DFT results

RPBE run on Ba3InO (barium indium oxide) (space group Pm-3m, cubic), (110) facet finished: energy of nitrogen adsorption with the revised Perdew–Burke–Ernzerhof (RPBE) functional = 0.02 eV